Simulation summary

## otherwise clean GaAs(110) surface, reaction PH3(g) + Cl* → PH2* + HCl(g) (exchange with a surface group; the molecule's H atom bonds to the surface group's Cl atom, and the rest of the molecule stays on the surface) at a surface Ga atom, neighbouring As capped by H, 1.35 nm² simulation cell
r2SCAN+rVV10 results
zero-point vibrational energy (ZPVE) correction to the barrier height, measured from the adsorbed state: -0.08 eV
zero-point vibrational energy (ZPVE) correction to the TS energy, relative to the separated reactants: 0.00 eV
zero-point energy correction to the adsorption energy before reaction: 0.08 eV
change in the reaction energy on including ZPE, for separated reactants going to separated products: -0.03 eV

## SiH3Cl* → SiH3* + Cl* on Br-precovered, Si-terminated tetragonal MoSi2(112) (6.5 Br/nm²), lateral cell area: 1.24 nm²
harmonic transition-state theory on RPBE//rev-vdW-DF2 results
remark: the surface itself rearranges; the layer rearranges into a higher form than its reference, and a lower one may exist; the layer has a lower arrangement that the search missed; the barrier may be too high, as the path starts above the reactants' lowest state
log10 k_b (s⁻¹ per site, unit coverages) at 300 °C: -2.9

## oxygen adatom on CH2CHCHCH2-precovered molybdenum (110) (1.8 × 10¹⁴ CH2CHCHCH2 per cm²), lateral cell area: 1.12 nm²
RPBE//rev-vdW-DF2 results
remark: the same calculation in rev-vdW-DF2 missed its lab check on clean surfaces; the layer has a lower arrangement that the search missed
formation energy ΔE_f with respect to gaseous H2O and H2: -1.46 eV
change in adsorbate binding energy from the clean surface (positive = weakened, negative = strengthened): -0.05 eV

## adsorbed Zr monomer at a type-B step (triangular microfacet) on Hf(0001)
transition-state theory on PBEsol results
remark: the same calculation in r2SCAN+rVV10 missed its lab check on barriers; the saddle is unconfirmed
Γ_edge per path for hops along the step foot at 25 °C: 1.1e+10 s⁻¹
Γ_edge per path for hops along the step foot at 100 °C: 3e+10 s⁻¹

## bilayer of WSiGeN4 (N-Ge-N-W-N-Si-N from the bottom) on WSiGeN4 (N-Si-N-W-N-Ge-N from the bottom) in AbBcBbA BcCaCcB stacking, stacking listed bottom to top, anions in uppercase
optB86b-vdW results
remark: not checked against measurements
absolute VBM position (referenced to the vacuum above): -5.002 eV
conduction band minimum relative to the top vacuum level: -3.496 eV

## elementary step HCOOH* → HCOO* + H* on CO-covered Ru(0001) with 5.9 preadsorbed CO per nm², lateral cell area: 1.02 nm²
r2SCAN+rVV10//rev-vdW-DF2 results
remark: not checked against measurements
reaction energy relative to isolated adsorbed species, without coadsorbate interactions: -1.02 eV

## a-In–Ga–Zn–O with cation ratio In:Ga:Zn = 2:1:1, O atom (bonded to 1 In, 1 Ga and 1 Zn; 2.76 Å from the defect) at an O vacancy holding one H (charge -1; as H on metal; the missing O was bonded to 1 In, 1 Ga and 1 Zn; nearest metals Zn at 1.5 Å, Ga at 1.8 Å, In at 2.0 Å, Ga at 2.7 Å and Zn at 3.5 Å)
r2SCAN results
remark: not checked against measurements; a learned potential made the glass; the structure isn't a minimum in HSE06; it may ionize in a larger cell; metals trap two of the electrons, and in HSE06 such forms are almost never as stable as charge +1; without the cell's charged background, about 0.2 eV higher per unit of positive charge; with the core hole its sign may differ
initial-state O 1s core-level binding energy shift relative to the O average in the defect-free film: -0.25 eV
O 1s binding energy shift in the initial-state approximation, relative to the same atom without the defect: 0.28 eV

## tantalum nitride (TaN) (#187), Os-on-Ta substitution
PBEsol on r2SCAN geometries results
remark: not checked against measurements
Os impurity formation energy, referenced to bulk Os and bulk Ta: 4.75 eV

## near-interface iron interstitial in SiO2/Si(001) model 2, 1.5 Å into the Si from interface 1, bonded to 4 O at charge +2, bonded to 6 Si at charge -2, Fermi level at the VBM of Si, against bcc Fe
HSE06 results
remark: one site in one model; includes a wider rearrangement of the stack; its rebonding leaves an atom further out short of a bond; the defect moves or rebonds away from this site; a hybrid's energy for a metal is a doubtful reference; not checked against measurements
ΔE_f, charge state -2: 5.88 eV

## a-GaZnO (Ga:Zn = 1:2), O atom (neighbours Zn at 1.93 Å (which has 4 O), Zn at 2.02 Å (4 O), Zn at 2.04 Å (4 O), Ga at 2.11 Å (5 O)), quench 7, defect-free, rearranged to lower energy, 1 eV broadening, energies calibrated to expt. ZnO peak
r2SCAN with half a core hole results
remark: such values missed their lab check; a learned potential made the glass
E_onset (O K-edge, σ = 0.25 Mb): 531.41 eV
O K-edge XAS intensity-weighted average energy (IWAE, 528–548 eV): 538.96 eV
X-ray absorption peak energy E_p (O K edge, 1st of 4 peaks): 533.4 eV
O K-edge XAS peak position (peak 2 of 4): 536.5 eV
O K-edge XANES peak position (peak 3 of 4): 539.4 eV
X-ray absorption peak energy E_p (O K edge, 4th of 4 peaks): 541.7 eV

## amorphous In-Ga-Zn oxide (In:Ga:Zn = 3:1:1), In atom (bonded to 6 O; 3.71 Å from the defect) (the higher in coupling of 2 such) at an O vacancy holding one H (charge -1; as H on metal; the missing O was bonded to 2 In, 1 Ga and 1 Zn; nearest metals Zn at 2.0 Å, Ga at 2.1 Å, In at 2.3 Å, In at 2.5 Å and In at 3.2 Å)
LAK on r2SCAN geometries results
remark: such values missed their lab check, which had only other elements; a learned potential made the glass; it may ionize in a larger cell; metals trap two of the electrons, and in HSE06 such forms are almost never as stable as charge +1
C_Q(¹¹⁵In): 211 MHz

## clean h-La2O3(0001) surface, band of the rock of CH3 bonded to Si (mixed with the antisymmetric Si-C stretch of CH3 bonded to Si; the lower in wavenumber of 2 such; 2 modes per cell) at the reacting site after the step SiMe3(NMe2) → SiMe3* + NMe2*, A_cell = 1.2 nm²
PBEsol results
remark: not checked against measurements; the product may have lower forms
out-of-plane IR intensity per cell: 0.8 km/mol

## polar Pca2₁ phase of Hf0.5Zr0.5O2 with 6.25 cat.% Tm and compensating vacancies on 1.56% of O sites, zero pressure, one Hf15Zr15Tm2O63 SQS
HSE06 results
remark: not checked against measurements
a-axis lattice parameter: 5.266 Å
unit-cell parameter b: 5.060 Å
c: 5.098 Å

## aminated monoclinic HfO2(001) with 3.8 bridging NH2 and 3.8 bridging OH per nm², band of the O-H stretch of hydrogen-bonded OH bonded to two Hf (the lower in wavenumber of 2 such; one mode per cell) at the reacting site after the step N-H* + MoO2Cl2 → N-MoO2Cl* + HCl, A_cell = 1.1 nm²
PBEsol results
remark: the product may have lower forms
bond length averaged over the stretching bonds: 1.038 Å

## (101) surface of α-cristobalite SiO2 with 4.9 Q³ silanols/nm², band of the O-H stretch of weakly hydrogen-bonded OH bonded to Si (the lower in wavenumber of 2 such; one mode per cell) at the reacting site before the step O-H* + HfCp(NMe2)3 → O-Hf(NMe2)3* + CpH, A_cell = 1.6 nm²
PBEsol results
remark: not checked against measurements; rough, from few k-points
sum of the two in-plane components of the infrared intensity per cell: 540 km/mol

## near-interfacial F_i defect in an a-HfO2/a-In3GaZn2O8 stack, on the a-HfO2 side, 0.6 Å from interface 2, bonds to Hf: 1 at charge +1, 2 at charge -1
r2SCAN results
remark: one site in one model; a metastable level in HSE06; includes a wider rearrangement of the stack; involves a charge at which the stack's own anions bond to each other; not converged with the cell's size; the same calculation in HSE06 missed its lab check
Fermi level above the amorphous In3GaZn2O8 VBM at which charge states +1 and 0 have equal formation energy: 0.39 eV